DFT results

BaSr3Ag2 (C2/m) was studied in r²SCAN, where its plasma energy equals 2.14 eV, its rms band velocity at the Fermi level equals 3.28 ×10⁵ m/s, its ρ_0 × λ equals 38.7 ×10⁻¹⁶ Ω m², its min. plasma freq. equals 2.03 eV, its maximum plasma energy ħω_p equals 2.33 eV and its ρ × λ (best axis) equals 34.7 ×10⁻¹⁶ Ω m².
Within r2SCAN+rVV10, Ba6 P2 Rh1 (C2/m, No. 12) is found to have a plasma energy of 0.38 eV, an rms band velocity at the Fermi level of 1.79 ×10⁵ m/s, a ρ_0 × λ of 713 ×10⁻¹⁶ Ω m², a min. plasma freq. of 0.26 eV, a maximum plasma energy ħω_p of 0.46 eV and a ρ × λ (best axis) of 522 ×10⁻¹⁶ Ω m².
Within r2SCAN+rVV10, LaO (lanthanum monoxide) (Fddd, No. 70) is found to have a plasma energy of 0.32 eV, an rms band velocity at the Fermi level of 1.42 ×10⁵ m/s, a ρ_0 × λ of 770 ×10⁻¹⁶ Ω m², a min. plasma freq. of 0.26 eV, a maximum plasma energy ħω_p of 0.39 eV and a ρ × λ (best axis) of 540 ×10⁻¹⁶ Ω m².
NaBaH (P4/nmm) was studied in r2SCAN+rVV10, where its plasma energy equals 1.80 eV, its rms band velocity at the Fermi level equals 4.21 ×10⁵ m/s, its ρ_0 × λ equals 68.4 ×10⁻¹⁶ Ω m², its min. plasma freq. equals 1.64 eV, its maximum plasma energy ħω_p equals 1.87 eV and its ρ × λ (best axis) equals 65.5 ×10⁻¹⁶ Ω m².
Within r²SCAN, C1 La1 Mg1 Y2 (P4/mmm, No. 123) is found to have a plasma energy of 1.80 eV, an rms band velocity at the Fermi level of 2.62 ×10⁵ m/s, a ρ_0 × λ of 42.2 ×10⁻¹⁶ Ω m², a min. plasma freq. of 1.71 eV, a maximum plasma energy ħω_p of 1.84 eV and a ρ × λ (best axis) of 41.8 ×10⁻¹⁶ Ω m².
Within r²SCAN, Sc3PN (Cmcm) is found to have a plasma energy of 2.37 eV, an rms band velocity at the Fermi level of 2.66 ×10⁵ m/s, a ρ_0 × λ of 23.7 ×10⁻¹⁶ Ω m², a min. plasma freq. of 1.51 eV, a maximum plasma energy ħω_p of 3.11 eV and a ρ × λ (best axis) of 13.5 ×10⁻¹⁶ Ω m².
Within r²SCAN, Al1 Ba4 Ga4 (P42/n, No. 86) is found to have a plasma energy of 1.30 eV, an rms band velocity at the Fermi level of 2.72 ×10⁵ m/s, a ρ_0 × λ of 83.1 ×10⁻¹⁶ Ω m², a min. plasma freq. of 0.52 eV, a maximum plasma energy ħω_p of 2.13 eV and a ρ × λ (best axis) of 32.1 ×10⁻¹⁶ Ω m².
Al1 Pd3 Ti2 (P2/m, No. 10) was studied in r²SCAN, where its plasma energy equals 3.75 eV, its rms band velocity at the Fermi level equals 4.10 ×10⁵ m/s, its ρ_0 × λ equals 15.7 ×10⁻¹⁶ Ω m², its min. plasma freq. equals 2.23 eV, its maximum plasma energy ħω_p equals 4.77 eV and its ρ × λ (best axis) equals 11.3 ×10⁻¹⁶ Ω m².
Bi1 Ga1 Sr3 (C2/m, No. 12) was studied in r2SCAN+rVV10, where its plasma energy equals 0.88 eV, its rms band velocity at the Fermi level equals 2.10 ×10⁵ m/s, its ρ_0 × λ equals 152 ×10⁻¹⁶ Ω m², its min. plasma freq. equals 0.36 eV, its maximum plasma energy ħω_p equals 1.27 eV and its ρ × λ (best axis) equals 92.9 ×10⁻¹⁶ Ω m².
Within r²SCAN, Ag1 Sr4 (Fdd2, No. 43) is found to have a plasma energy of 2.01 eV, an rms band velocity at the Fermi level of 3.11 ×10⁵ m/s, a ρ_0 × λ of 42.3 ×10⁻¹⁶ Ω m², a min. plasma freq. of 1.93 eV, a maximum plasma energy ħω_p of 2.14 eV and a ρ × λ (best axis) of 41.1 ×10⁻¹⁶ Ω m².
Within r²SCAN, C2 Mg1 Sc4 Se1 (P-6m2, No. 187) is found to have a plasma energy of 1.36 eV, an rms band velocity at the Fermi level of 2.28 ×10⁵ m/s, a ρ_0 × λ of 70.2 ×10⁻¹⁶ Ω m², a min. plasma freq. of 0.32 eV, a maximum plasma energy ħω_p of 1.64 eV and a ρ × λ (best axis) of 48.1 ×10⁻¹⁶ Ω m².
Within r2SCAN+rVV10, P4 Rb6 Re1 (P63mc, No. 186) is found to have a plasma energy of 0.35 eV, an rms band velocity at the Fermi level of 1.21 ×10⁵ m/s, a ρ_0 × λ of 523 ×10⁻¹⁶ Ω m², a min. plasma freq. of 0.34 eV, a maximum plasma energy ħω_p of 0.35 eV and a ρ × λ (best axis) of 487 ×10⁻¹⁶ Ω m².
Pd1 S8 V4 (I-4m2, No. 119) was studied in r²SCAN, where its plasma energy equals 1.29 eV, its rms band velocity at the Fermi level equals 2.60 ×10⁵ m/s, its ρ_0 × λ equals 90.7 ×10⁻¹⁶ Ω m², its min. plasma freq. equals 1.21 eV, its maximum plasma energy ħω_p equals 1.32 eV and its ρ × λ (best axis) equals 86.7 ×10⁻¹⁶ Ω m².
Within r²SCAN, Ru3 Sn1 Ta2 (Pmmm, No. 47) is found to have a plasma energy of 4.73 eV, an rms band velocity at the Fermi level of 4.58 ×10⁵ m/s, a ρ_0 × λ of 10.9 ×10⁻¹⁶ Ω m², a min. plasma freq. of 1.88 eV, a maximum plasma energy ħω_p of 5.90 eV and a ρ × λ (best axis) of 6.91 ×10⁻¹⁶ Ω m².
Within r2SCAN+U+rVV10, Cl6 Cu1 Eu1 K2 (P-1, No. 2) is found to have a plasma energy of 0.60 eV, an rms band velocity at the Fermi level of 0.92 ×10⁵ m/s, a ρ_0 × λ of 144 ×10⁻¹⁶ Ω m², a min. plasma freq. of 0.12 eV, a maximum plasma energy ħω_p of 0.83 eV and a ρ × λ (best axis) of 81.3 ×10⁻¹⁶ Ω m².
Ba8 Sb1 Sn2 (C2/m, No. 12) was studied in r²SCAN, where its plasma energy equals 0.86 eV, its rms band velocity at the Fermi level equals 2.22 ×10⁵ m/s, its ρ_0 × λ equals 152 ×10⁻¹⁶ Ω m², its min. plasma freq. equals 0.28 eV, its maximum plasma energy ħω_p equals 1.28 eV and its ρ × λ (best axis) equals 68.3 ×10⁻¹⁶ Ω m².